Computed values

a bilayer of GaSe-type Ga2SeTe (Te-Ga-Ga-Se from the bottom) on ZrSe2 in AbC AbbA stacking (stacking sequence read from the bottom up, capital letters denote anions, lattice-matched by strain) was studied in r2SCAN+rVV10 (remark: not checked against measurements; rough, as the gap is nearly or fully closed), where its vertical separation between the closest atomic planes of neighboring layers equals 3.303 Å, its potential step (top vacuum minus bottom vacuum) equals -200.3 mV, its interlayer shear mode of rigid layers equals 14.4 1/cm, its rigid-layer breathing mode frequency equals 26.8 1/cm and its net number of electrons transferred per unit area from the lower layer to the upper layer equals -3.54 ×10¹² cm⁻².

Within PBEsol, the band of the O-H stretch of hydrogen-bonded OH bonded to Ga and In (the higher in wavenumber of 2 such; one mode per cell) at the reacting site after the step O-H* + O-WF5* → (O)2WF4* + HF (earlier: WF6 binds at O-H and loses F as HF) on amorphous InGaZnO4 slab bearing 6.9 OH per square nanometer of surface (slab model with a cell area of 1.2 nm²) (remark: not checked against measurements; one small patch, and a learned potential made the glass; the product may have lower forms) is found to have an integrated IR absorption intensity per cell, polarised along the surface normal of 84 km/mol.

the reaction TiCpCl3* → TiCl3* + (Cp)* on Si-terminated C54-TiSi2(111) precovered with 17.6 Ti per nm² (periodic surface cell of 1.36 square nanometres) was studied in rev-vdW-DF2 (remark: this method missed its lab check on clean surfaces' barriers; the program warned about an electronic state; an adsorbed state may be short-lived; it may split as it lands; DFT didn't follow the whole path), where its barrier height from the adsorbed reactant to the transition state equals 0.73 eV.

An O atom (bonded to 4 In; 3.28 Å from the defect) at an O vacancy (charge +2; the missing O was bonded to 2 In and 1 Ga; nearest metals Ga at 2.0 Å, In at 2.2 Å, In at 2.6 Å, In at 3.0 Å and Ga at 3.4 Å) in amorphous InGaO_x (In/Ga = 2/1) was studied in LAK on r2SCAN geometries (remark: such values missed their lab check; a learned potential made the glass), where its ¹⁷O C_Q equals 2.04 MHz.

F on O's site next to a vacancy of O in theta-Al2O3 (C2/m) (charge 0, spin 1/2, on the O site with 3 Al at a mean 1.83 Å and the O site with 3 Al at a mean 1.79 Å, about C1 symmetry, nucleus: O with 3 Al at 1.78 to 1.84 Å, 3.39 Å from the atom with the most spin) was studied in r2SCAN on HSE06 geometries, where its ¹⁷O quadrupole coupling constant equals 2.54 MHz and its atomic spin population (Voronoi partitioning) equals 0.032 electrons.

Within r²SCAN, Hf0.5Zr0.5O2 (polar orthorhombic Pca2₁) doped with Sr on 6.25% of the cation sublattice and charge-balanced by vacancies on 3.12% of O sites ((111) film under -2% biaxial strain, one quasirandom Hf15Zr15Sr2O62 supercell, lowest of the unconstrained polarization-reversal paths found, 32 f.u. reversed) (remark: not checked against measurements; the path passes a structure below both polar states) is found to have a polarisation switching barrier of 23.3 meV per formula unit.

Within HSE06 on r2SCAN geometries, an O atom (bonded to 3 In and 1 Ga; to 2 In and 1 Ga without the defect; 3.40 Å from the defect) at an O vacancy (charge +2; the missing O was bonded to 1 In and 2 Ga; nearest metals In at 2.0 Å, Ga at 2.3 Å, Ga at 2.5 Å, Ga at 3.5 Å and Ga at 3.7 Å) in amorphous In-Ga-Zn-O (In:Ga:Zn = 2:3:1) (remark: such values missed their lab check; a learned potential made the glass; includes a lasting rearrangement of the glass) is found to have a ¹⁷O C_Q of -2.65 MHz.

An N atom (bonded to 2 C and Si, and to Hf of the surface) of intact adsorbed SiMe3(NMe2) on bare monoclinic HfO2(001) (coverage 0.95 per nm²) was studied in HSE06 ΔSCF on r2SCAN+rVV10 geometries (remark: its lab check passed, but had no case like this; the surface is metastable, as it has a lower form; a bond of the surface opens), where its N 1s binding energy (referenced to the vacuum level of the adsorbate-free surface, calibrated to one measured line) equals 405.13 eV.

(111) cleavage of AlP (F-43m) (fracture surfaces ending in Al and P layers respectively, originally 2.37 Å apart) was studied in r²SCAN (remark: not checked against measurements), where its critical cleavage stress σc for rigid separation equals 21.9 GPa and its crack opening at the maximum of the traction–separation curve equals 0.64 Å.

An ordered monolayer of the sulfonic acid C8H18O3S (R-SO3H → RSO3* + H*, R = octyl, H* on a surface anion) on clean β-Ga2O3 (010) surface (coverage 4.37 molecules nm⁻², 3 per surface cell) was studied in BEEF-vdW on rev-vdW-DF2 geometries (remark: not checked against measurements; the uncoated surface has a lower, rebuilt form), where its grafting energy per molecule from the vapour onto the ungrafted surface (favourable when negative) equals -2.74 eV.

Within rev-vdW-DF2//r2SCAN+rVV10, the reaction O-GaMe2* + MeNH2 → O-GaMe(NHMe)* + CH4 (co-reactant's ligand exchange; following O-H* + GaMe3 → O-GaMe2* + CH4; the grafted Ga is bonded to one O and one OH of the surface) on (101)-oriented alpha-cristobalite SiO2 with a silanol number of 4.9 OH/nm2 (all single silanols) (computational cell spanning 1.63 nm^2) (remark: r2SCAN+rVV10 missed its lab check on barriers) is found to have an activation energy from the adsorbed state of 1.27 eV, a TS energy relative to isolated reactants of 0.13 eV and a reverse barrier from the adsorbed products of 0.57 eV.

an added La atom in a-Pd80Si20 (relaxed from the largest voids, site-averaged) was studied in RPBE on r2SCAN geometries (remark: the same calculation in r2SCAN missed its lab check; a learned potential made the glass; other atoms move most in some hops; single hops understate the barrier to diffusion), where its lowest barrier for a single hop equals 0.91 eV.

Within r²SCAN, O2Zr (Pca21) (polar orthorhombic cell, lattice parameters b < c < a, shear along [100] on (001), other stresses fully relaxed) is found to have a strain energy at 1.4% shear strain of 0.6 meV/atom, a strain energy at 3.5% shear strain of 3.6 meV/atom, a strain energy at 5.2% shear strain of 7.9 meV/atom, a strain energy at 6.1% shear strain of 10.5 meV/atom, a strain energy at 6.5% shear strain of 11.8 meV/atom and a strain energy at 7% shear strain of 13.2 meV/atom.

the pre-reactive complex for the oxidative addition reaction PtCl2(CO) + SiHCl3 → PtH(SiCl3)Cl2(CO) in the gas phase (singlet state) was studied in PW6B95-D3(BJ)//ωB97X-D3(BJ) (remark: not checked against measurements), where its H(298 K) − ΣH(free reactants, 298 K) equals -71.6 kJ mol⁻¹.

An O atom (bonded to 3 Ga; 3.67 Å from the defect) at interstitial H (charge -1; as a hydroxyl; nearest metals Ga at 2.5 Å, Ga at 2.5 Å, Ga at 2.5 Å, Zn at 2.6 Å and Ga at 3.2 Å) in amorphous GaZnO_x (Ga/Zn = 5/1) was studied in r²SCAN (remark: not checked against measurements; a learned potential made the glass; metals trap two of the electrons; without the cell's charged background, about 0.2 eV higher per unit of positive charge; with the core hole its sign may differ), where its initial-state ΔBE(O 1s) vs. the O mean in the defect-free film equals 0.44 eV and its O 1s binding energy shift in the initial-state approximation, relative to the same atom without the defect equals 0.21 eV.

Within RPBE//r2SCAN+rVV10, the reaction NH2* + MeOH → OMe* + NH3 (surface group's replacement) on amorphous Si2N2O with 1.7 NH2, 3.4 OH and 3.4 NH per nm² (computational cell spanning 1.18 nm^2) (remark: not checked against measurements; a more strongly bound state lies off this path; its edge-sharing tetrahedra may be unusually reactive; one patch of a glass that a learned potential made; the gas binds more strongly elsewhere, from where a barrier would be higher) is found to have an activation energy from the adsorbed state of 1.42 eV.